DFT results

monoclinic TaNb3N4 (space group Pm), +1% axial strain in the [010] direction; GGA-PBE (remark: doubtful: the cell may not be fully relaxed); smallest first-neighbour distance of tantalum: 2.099 angstrom; largest Ta–ligand distance in the first coordination shell: 2.130 angstrom
monoclinic Ta2TiVC4 (space group P2/m); GGA-PBEsol; smallest first-neighbour distance of tantalum: 2.187 angstrom; largest Ta–ligand distance in the first coordination shell: 2.203 angstrom
monoclinic TaPtS4 (space group P2/m); PBE+D3(BJ); smallest first-neighbour distance of tantalum: 2.435 angstrom; largest Ta–ligand distance in the first coordination shell: 2.480 angstrom
monoclinic TaNb2VO10 (space group Pm); r2SCAN+D3(BJ); smallest first-neighbour distance of tantalum: 1.809 angstrom; largest Ta–ligand distance in the first coordination shell: 2.165 angstrom
Li2TaNbO6 (space group C2); GGA-PBE; smallest first-neighbour distance of tantalum: 1.967 angstrom; largest Ta–ligand distance in the first coordination shell: 2.061 angstrom
LaScTa2O8 (space group Cm); GGA-PBEsol; smallest first-neighbour distance of tantalum: 1.829 angstrom; largest Ta–ligand distance in the first coordination shell: 2.156 angstrom
monoclinic TaSi3C4 (space group Cm); GGA-PBE; smallest first-neighbour distance of tantalum: 2.172 angstrom; largest Ta–ligand distance in the first coordination shell: 2.747 angstrom
Ta2Nb4AsP5 (space group Cm); r²SCAN; smallest first-neighbour distance of tantalum: 2.528 angstrom; largest Ta–ligand distance in the first coordination shell: 2.604 angstrom
monoclinic Sc2TaNbO8 (space group P2); GGA-PBEsol; smallest first-neighbour distance of tantalum: 1.900 angstrom; largest Ta–ligand distance in the first coordination shell: 2.128 angstrom
monoclinic DyTaO4 (space group P2/c); GGA-PBEsol (remark: not the ground state); smallest first-neighbour distance of tantalum: 1.879 angstrom; largest Ta–ligand distance in the first coordination shell: 2.184 angstrom